KGe<sub>2</sub>V<sub>3</sub>O<sub>9</sub> [Cmcm] / r2SCAN+U / enthalpy of formation: -2.28 eV atom⁻¹